## CsFeI₃ (space group C2/c)
r2SCAN+U+rVV10 results
modulus of rigidity: 6.1 GPa
elastic modulus: 16.2 GPa
Poisson's ratio: 0.33
ρ_calc: 4.90 g/cm³
bulk modulus B: 15.9 GPa
universal anisotropy index (5G_V/GR + KV/KR − 6): 3.8